trigonal NaCaLaBr₆ [P3]
functional: r²SCAN
computed energy gap: 3.70 eV

trigonal Cu₂SnS₃ (dicopper tin trisulfide) [P3̄m1]
functional: HSE
computed energy gap: 0.00 eV

monoclinic SnPtS₄ [P2/m]
functional: LDA (VWN)
computed energy gap: 0.93 eV

orthorhombic C₂Cl₃N [Cmc2₁], under an applied pressure of 3 GPa
functional: evGW0@r2SCAN
computed energy gap: 7.96 eV

carbon dioxide phase I
functional: r2SCAN+D3(BJ)
computed energy gap: 7.57 eV

Ba2CoZnN [P4/mmm]
functional: HSE
computed energy gap: 0.00 eV

Nb3Ru5Ni4 [Pmmm], -1% biaxial strain in the (100) plane
functional: r²SCAN
computed energy gap: 0.00 eV

In3AlAs2Sb2 [P3m1]
functional: HSE
computed energy gap: 0.00 eV

tetragonal Au₃Cu [I4/mmm]
functional: WC
computed energy gap: 0.00 eV
measured: Au3Cu (ordered L1_2, Pm-3m): band gap 0 eV (metallic, no gap)

tetragonal Ta₃Fe₂Cu [P4/mmm]
functional: r²SCAN
computed energy gap: 0.00 eV

monoclinic Ag₂BiSbO₄ [C2], same cell size and shape as K₂BiSbO₄
functional: RS-DDH
computed energy gap: 2.60 eV

monoclinic ordered Cs₀.₄Na₀.₆Br [C2/m], same cell size and shape as Rb₂Na₃Br₅
functional: mTASK
computed energy gap: 8.21 eV